Task: estimate the HSE result for rubidium uranium neptunium sulfide (Rb3U2NpS6) (space group No. 12).
Answer: calculated least direct gap 0.60 eV

Q: What does HSE give for C4H14Na2O9S4 (space group Pc)?
A: The calculated least direct gap is 5.35 eV and the calculated band gap with spin-orbit coupling is 5.34 eV.

Q: What does r²SCAN+U give for AsCNa2NiO7 (space group No. 11)?
A: The calculated least direct gap is 0.60 eV.

Q: What does GW (G0W0 from r²SCAN) give for magnesium tantalum nitride (Mg2TaN3) (space group No. 12)?
A: The calculated least direct gap is 2.69 eV, the quasiparticle weight at valence top is 0.77, the quasiparticle weight at conduction bottom is 0.80, the calculated band gap with spin-orbit coupling is 2.29 eV and the calculated least direct gap with spin-orbit coupling is 2.69 eV.

Q: What does HSE give for C7H7ClN2O3 (space group No. 15)?
A: The calculated least direct gap is 3.13 eV and the calculated band gap with spin-orbit coupling is 3.10 eV.

Task: estimate the r²SCAN+rVV10 result for Br2HfI4Rb2 (space group No. 139).
Answer: calculated least direct gap 2.44 eV and calculated band gap with spin-orbit coupling 2.28 eV

Task: estimate the GW (G0W0 from r²SCAN) result for CF2Ho2 (space group No. 164) (remark: 4f levels left out).
Answer: calculated least direct gap 2.37 eV, quasiparticle weight at valence top 0.75 and quasiparticle weight at conduction bottom 0.79

Q: What does HSE give for Br2CrFGa (space group No. 123)?
A: The calculated least direct gap is 2.10 eV.

Task: estimate the r²SCAN result for TiV2Se4 (space group C2/m).
Answer: calculated least direct gap 0.24 eV

Q: What does HSE give for La2MnFeO6 (space group C2/m)?
A: The calculated least direct gap is 2.53 eV.

Task: estimate the HSE result for BaZn2F6 (space group C2/m).
Answer: calculated least direct gap 7.15 eV and calculated band gap with spin-orbit coupling 6.91 eV

Task: estimate the HSE result for silver copper palladium fluoride (Ag2CuPdF6) (space group No. 14).
Answer: calculated least direct gap 3.48 eV